Calculated properties

N on O's site in amorphous In-Zn oxide (In:Zn = 5:1), at an O site originally bonded to Zn at 2.07 Å, In at 2.16 Å, In at 2.19 Å, In at 2.33 Å | DD-PBE0 (remark: a learned potential made the glass; not checked against measurements, and a related check on crystals missed; a single hole may be bound too weakly; one site in one model; includes a lasting rearrangement of the glass) | effective electron correlation energy (U) -0.85 eV
wurtzite GaN, N_Ga center, charge 0, atom: N with 3 N at 1.55 Å, part of the defect | HSE06 ΔSCF on r2SCAN geometries (remark: such values missed their lab check) | N 1s XPS chemical shift relative to the defect-free host 3.79 eV
amorphous In-Ga-Zn oxide (In:Ga:Zn = 1:3:6), O atom (bonded to 1 Ga and 3 Zn; 3.80 Å from the defect) at interstitial H (charge +1; as a hydroxyl; nearest metals Zn at 2.4 Å, Zn at 2.5 Å, Zn at 2.6 Å, Zn at 2.8 Å and Zn at 2.9 Å) | r²SCAN (remark: such values missed their lab check; a learned potential made the glass; includes a lasting rearrangement of the glass; the sign means little, as η is near 1) | oxygen-17 quadrupolar coupling C_Q 1.89 MHz | asymmetry parameter η of the electric field gradient tensor 0.90
amorphous SiO2 with 4.1 OH per nm², band of the Hf-N stretch of N bonded to two C and Hf (mixed with the skeletal bend at N bonded to two C and Hf; the lower in wavenumber of 2 such; one mode per cell) at the reacting site before the step O-H* + O-Hf(C5H5)(NMe2)2* → (O)2Hf(C5H5)(NMe2)* + HNMe2 (earlier: HfCp(NMe2)3 binds at O-H and loses NMe2 as HNMe2), 1.5 nm² cell | GGA-PBEsol (remark: not checked against measurements; one small patch, and a learned potential made the glass) | infrared band strength per cell for out-of-plane polarisation 3.3 km/mol
F-terminated Si(111) with one F per top-layer Si atom, etch step (*Si)3SiF + CF3(g) → (*Si)2SiF(CF3) + *Si• (CF3• breaking the Si-Si back bond), 1.15 nm² cell | HSE06-D3(BJ)//r2SCAN+rVV10 (remark: not checked against measurements) | pre-reaction adsorption energy, negative for a bound state -0.11 eV | minimum ΔE_rxn over the sites sampled (separated reactants → product) 0.03 eV
CBrI3⁻(g) → CBrI2(g) + I⁻(g) | ωB97M-V//ωB97X-D3(BJ) (remark: not checked against measurements) | D(0 K) 0.56 eV
CsCl-type RuAl(110) / 6 atomic planes of rock-salt TiN(001) / CsCl-type RuAl(110) junction, listed from the bottom up, matched at 7:10:7 surface cells, strained by up to 0.9%, each crystal's close-packed rows turned from the last one's by 9° then 9° | PBEsol + Landauer transport (remark: the same calculation in r2SCAN missed its lab check on sharp joins of pure metals; an idealized interface) | RA 4.19 fΩ m² | average electron reflection coefficient 85.1 % | areal Landauer conductance 0.2031 ×10¹⁵ S/m²
gas-phase reaction MoOF4 + SiH4 → Mo(O)HF3 + SiH3F | ωB97M(2)//PBE0-D3(BJ) (remark: not checked against measurements) | ΔH_298K for the reaction -1.8 kJ mol⁻¹
Me-amd adsorbed on Ru(10-15), Me-amd: N,N'-dimethylacetamidinate | optB88-vdW//rev-vdW-DF2 (remark: the same calculation in rev-vdW-DF2 missed its lab check) | formation energy taking CH4(g), NH3(g) and H2(g) as reference states 1.81 eV
gaseous 4-methylamino-3-penten-2-one (Hacnac), C atom (bonded to 3 H and N), isolated molecule | HSE06 ΔSCF on r2SCAN+rVV10 geometries | carbon 1s ionisation energy referred to the vacuum level and calibrated against one measured line 291.98 eV | C 1s binding energy shift relative to C bonded to 4 H in gas-phase CH4 1.14 eV
the gas-phase reaction RuCpEt(CO)2 + H2O → RuEt(OH)(CO)2 + CpH | transition-state theory on PBE0-D3(BJ) (remark: not checked against measurements; the saddle lies below the separated products; the barrier from the reactants' complex may be much higher) | log10 of the rate per molecule in s⁻¹ at a co-reactant partial pressure of 100 Pa and 200 °C -11.8 | log10 of the rate per molecule in s⁻¹ at a co-reactant partial pressure of 100 Pa and 300 °C -9.4 | log10 of the rate per molecule in s⁻¹ at a co-reactant partial pressure of 100 Pa and 400 °C -7.6
low-density a-InGaZnO4 (ρ = 4.75 g/cm³), O atom (bonded to 2 Ga and 1 Zn; 2.78 Å from the defect) at an O vacancy holding one H (charge +1; as H on metal; the missing O was bonded to 1 In, 2 Ga and 1 Zn; nearest metals Ga at 1.9 Å, Ga at 2.2 Å, In at 2.3 Å, Zn at 2.5 Å and Ga at 3.0 Å) | HSE06 on r2SCAN geometries (remark: such values missed their lab check; a learned potential made the glass) | oxygen-17 quadrupolar coupling C_Q 5.92 MHz